{"compound": "cubic TbMg (111)/monoclinic Ta2O5 (100)", "method": "r2SCAN+rVV10 with HSE06 band edges", "remark": "this method failed a lab check: a barrier's change between two metals on one substrate; 4f levels left out", "electron injection barrier [eV]": 0.33, "hole injection barrier [eV]": 4.36}
{"compound": "Hf2Ni/Ge (001) Schottky junction", "method": "r2SCAN with HSE06 band edges", "remark": "this method failed its lab check", "electron injection barrier [eV]": 0.40, "hole injection barrier [eV]": 0.25}